{"formula": "OH-Si(111) (every atop Si site bearing one OH)", "case": "etch step (*Si)3Si(OH) + HF(g) + H2O(g) → (*Si)2SiF(OH) + *SiH + H2O(g) (HF breaking the Si-Si back bond, with H2O as the proton's relay), periodic slab with a lateral area of 1.15 nm²", "xc": "r2SCAN+rVV10", "post-reaction outward dipole of the simulation cell minus that of the pre-reaction surface (any gas-phase product excluded) [e Å]": -0.21}
{"formula": "HfO2", "sg": "Pca21", "case": "Mg on Hf's site next to N on O's site, charge +2, spin 1/2, on the O site with 3 Hf at a mean 2.10 Å, about C1 symmetry, nucleus: O with 4 Hf at 2.12 to 2.28 Å, 2.55 Å from the atom with the most spin", "xc": "DD-PBE0 on HSE06 geometries", "remark": "the electron may be partly the host's own", "a_iso(¹⁷O) [MHz]": -4.23, "axial component of the ¹⁷O hyperfine tensor, (A∥ − A_iso)/2 [MHz]": -2.76, "oxygen-17 quadrupole coupling constant (QCC) [MHz]": -1.44, "∫(ρ↑ − ρ↓) dV over the atom's Voronoi cell [electrons]": 0.015}
{"formula": "amorphous gallium zinc oxide with an atomic Ga:Zn ratio of 1:1", "case": "Ga atom (with a share of the trapped electrons; neighbours O at 1.84, 1.89 and 1.94 Å; nearest metal Ga at 2.47 Å; 4.33 Å from the defect) at interstitial H (charge -1; as a hydroxyl; nearest metals Zn at 2.4 Å, Zn at 2.5 Å, Ga at 2.6 Å, Zn at 2.7 Å and Ga at 2.9 Å)", "xc": "r2SCAN ΔSCF", "remark": "not checked against measurements; a learned potential made the glass; metals trap two of the electrons; without the cell's charged background, about 0.2 eV higher per unit of positive charge", "E_B(Ga 2p) − ⟨E_B(Ga 2p, defect-free film)⟩ [eV]": -0.69}
{"formula": "amorphous indium gallium oxide with an atomic In:Ga ratio of 1:2", "case": "O atom (of those within 4 Å) whose 1s level changes most at an O vacancy (charge 0)", "xc": "r²SCAN", "remark": "such values missed their lab check; a learned potential made the glass; some sites may ionize in a larger cell; some sites include a lasting rearrangement of the glass", "average magnitude of C_Q = e²qQ/h for ¹⁷O across 33 sites [MHz]": 4.67, "¹⁷O C_Q magnitude (min of 33 sites) [MHz]": 1.71, "maximum absolute nuclear quadrupole coupling constant C_Q of oxygen-17 among 33 sites [MHz]": 7.39, "standard deviation (1σ) of the magnitude of the ¹⁷O quadrupolar coupling constant C_Q over 33 sites [MHz]": 1.32, "mean absolute value of C_Q(O-17) over the 4 sites bonded to 3 Ga [MHz]": 5.51, "mean magnitude of the ¹⁷O quadrupolar coupling constant C_Q over the 9 sites coordinated by 2 In and 1 Ga [MHz]": 4.51}
{"formula": "decomposition of adsorbed SiI2OCH(CH3)2 to adsorbed CH3CH(CH3)O and adsorbed SiI2 on Si/Ti-terminated Ti5Si3(0001)", "xc": "harmonic transition-state theory on RPBE//rev-vdW-DF2", "remark": "the program warned about an electronic state; the saddle has no imaginary mode on a rigid slab", "lg(k_fwd/s⁻¹) at 200 °C": 3.7, "lg(k_fwd/s⁻¹) at 300 °C": 5.3, "lg(k_fwd/s⁻¹) at 400 °C": 6.5, "lg(k_rev/s⁻¹) at 300 °C, site-normalised, unit coverages": -2.8}
{"formula": "SiH3CH3* → CH3* + SiH3* on tetragonal MoSi2(112) (Si-terminated) with 5.6 I/nm² preadsorbed", "case": "simulation cell of 1.24 nm² in the surface plane", "xc": "optB88-vdW//rev-vdW-DF2", "remark": "the same calculation in rev-vdW-DF2 missed its lab check on clean surfaces' barriers; the barrier may be far too high, as the path may not begin at the reactant's lowest pose; the surface itself rearranges; the layer rearranges into a higher form than its reference, and a lower one may exist; the search may have missed a lower arrangement of the layer; the clean surface was searched harder than the layer; it binds differently on the clean surface", "difference in gas-referenced transition-state energy between the covered and clean surfaces (covered − clean) [eV]": 1.03}
{"formula": "amorphous SiO2 surface bearing 4.1 OH groups per nm²", "case": "reaction O-H* + O-SnCl3* → (O)2SnCl2* + HCl (later ligand exchange; following O-H* + SnCl4 → O-SnCl3* + HCl; the grafted Sn is bonded to one O and one OH of the surface), 1.45 nm² slab cell", "xc": "rev-vdW-DF2//r2SCAN+rVV10", "remark": "r2SCAN+rVV10 missed its lab check on barriers; one patch of a glass that a learned potential made", "activation energy [eV]": 0.83, "reverse barrier from the adsorbed products [eV]": 0.38, "overall barrier height, largest energy difference between any state and a later, higher one, counting desorption [eV]": 0.83}
{"formula": "inward C diffusion at Mo(111)", "case": "C at 1.9 at./nm², from its strongest binding site on the surface to its strongest within 2.15 Å below it", "xc": "BEEF-vdW on rescaled rev-vdW-DF2 geometries", "remark": "the same calculation in rev-vdW-DF2 missed its lab check", "zero-point-exclusive overall barrier height [eV]": 2.36}
{"formula": "InAs", "sg": "#216", "case": "uniaxial tension along [100] superimposed on a constant hydrostatic tensile stress of 2 GPa, other stress components relaxed, stress and strain relative to the hydrostatic state", "xc": "r²SCAN", "dilatation at 1% applied strain in tension [%]": 0.4, "dilatation at 2.5% applied strain in tension [%]": 0.9, "dilatation at 5% applied strain in tension [%]": 1.9, "dilatation at 7.5% applied strain in tension [%]": 2.9, "dilatation at 10% applied strain in tension [%]": 4.1, "dilatation at 12.5% applied strain in tension [%]": 5.4}
{"formula": "activated complex for boron diffusion into the (110) face of tungsten", "case": "1.8 B atoms per nm², between the lowest-energy site up to 2.15 Å below the surface and the lowest-energy site 2.15–4.3 Å below it", "xc": "rev-vdW-DF2", "maximum atomic displacement d_max in the host [Å]": 0.43, "elastic energy of the host crystal [eV]": 2.93}
{"formula": "polar orthorhombic (Pca21) Hf0.5Zr0.5O2 with Sr on 6.25% of the cation sites and Nb on 12.5% of the cation sites", "case": "zero stress, single Hf13Zr13Nb4Sr2O64 SQS cell, homogeneous polarization switching with polar and spacer layers interchanged", "xc": "HSE06 on r2SCAN+rVV10 geometries", "remark": "not checked against measurements; may be too low, as this method's own top may lie elsewhere; another path to the same state is lower", "energy barrier to polarisation reversal, ΔE_b [meV per formula unit]": 22.6}
{"formula": "hydroxyl-terminated monoclinic-phase ZrO2(001) carrying 7.5 bridging OH groups per nm², after 0.9 OH groups per nm² were each replaced by one Br", "case": "lateral cell area of 1.07 nm²", "xc": "RPBE//r2SCAN+rVV10", "shift of the vacuum level from the unmodified surface, relative to the potential deep in the slab [eV]": 0.39}
{"formula": "Ru", "sg": "P63/mmc", "case": "randomly placed Nb atoms on Ru sites, 3.1 per 100 lattice sites", "xc": "LDA on PBEsol geometries", "N(E_F) [states/(eV atom)]": 0.81}
{"formula": "HfZrO4", "sg": "Pc", "case": "La on Zr's site next to Ta on Hf's site, polar orthorhombic phase, Hf and Zr in alternate (001) planes, charge -1, spin 1/2, about C1 symmetry, nucleus: O with 1 Ta at 2.07 Å, 2 Zr at 2.13 to 2.25 Å and 1 Hf at 2.29 Å, 2.07 Å from the atom with the most spin", "xc": "HSE06", "¹⁷O HFC principal value A_ii (lowest in magnitude) [MHz]": 4.33, "¹⁷O HFC principal value A_ii (second largest in magnitude) [MHz]": -4.34, "¹⁷O principal hyperfine coupling constant (largest in magnitude) [MHz]": 6.00, "core spin-polarisation contribution to A_iso(¹⁷O) [MHz]": 0.68}
{"formula": "amorphous InGaZnO_x (In/Ga/Zn molar ratio 3/2/1)", "case": "metal atom (of those within 4 Å) whose 1s level changes most at interstitial H (charge +1)", "xc": "r²SCAN", "remark": "such values missed their lab check; a learned potential made the glass; some sites include a lasting rearrangement of the glass", "mean abs(C_Q) of ⁶⁷Zn for 4 sites with Zn as that atom [MHz]": 33.6, "minimum magnitude of the ⁶⁷Zn quadrupolar coupling constant C_Q over 4 sites where that atom is Zn [MHz]": 11.5, "largest absolute ⁶⁷Zn quadrupole coupling constant C_Q among 4 sites occupied by Zn [MHz]": 53.7, "standard deviation (1σ) of the magnitude of the ⁶⁷Zn quadrupolar coupling constant C_Q over 4 Zn sites [MHz]": 20.0, "mean abs(C_Q) of ⁷¹Ga for 16 sites with Ga as that atom [MHz]": 19.2, "⁷¹Ga QCC magnitude (C_Q), min. of 16 sites where the metal is Ga [MHz]": 12.3}
{"formula": "a shorted capacitor of polar (Pca21) Hf0.5Zr0.5O2 (001) on Ti-ended TiN(111) and under Al(111)", "case": "8 cation planes thick, ordered alloy, rock-salt TiN and fcc Al strained to fit the film, abrupt single-domain model, polarization counted from cubic fluorite, polarized toward the top interface, planes counted from the interface that the polarization points away from", "xc": "r2SCAN+rVV10", "remark": "not checked against measurements; the top electrode is strained by up to 6.9%; an electrode reconstructed", "average Bader charge of the cations in cation plane 1 [e]": 2.23, "average Bader charge of the cations in cation plane 2 [e]": 2.66, "average Bader charge of the cations in cation plane 3 [e]": 2.67, "average Bader charge of the cations in cation plane 4 [e]": 2.67, "average Bader charge of the cations in cation plane 5 [e]": 2.67, "average Bader charge of the cations in cation plane 6 [e]": 2.67}